DFT results

TPSS run on LiNRu (P6₃mc) finished: V/N = 12.7 Å^3/atom
DFT-PBEsol run on orthorhombic GeMgN₂ (Pna2₁), +1.5% biaxial strain in (001), no Poisson relaxation finished: average nearest-neighbor distance ⟨dNN⟩ = 1.931 Å, shortest N–neighbor distance in the first coordination shell = 1.865 Å, distance from N to its farthest first-shell neighbor = 2.133 Å